Calculated properties

## Ge$_{2}$Si$_{3}$C$_{3}$ (space group No. 156)
PET-OMAD-S (machine-learned potential) results
remark: without LO-TO splitting
highest zone-center phonon frequency: 795 cm-1

## lanthanum indium silicide La$_{2}$InSi$_{2}$ (space group No. 71)
PET-MAD-S 1.6 (machine-learned potential) results
lowest optical phonon at the zone centre (negative if imaginary): 87.73 cm⁻¹

## copper gold indium antimonide CuAu$_{2}$InSb$_{2}$ (space group No. 115), lattice parameters set to AgAu$_{2}$InSb$_{2}$ values
HSE06 results
calculated band gap: 0.00 eV

## B$_{2}$NAs (space group No. 115), under an applied pressure of 7.5 GPa
ωB97X results
calculated smallest direct gap: 5.546 eV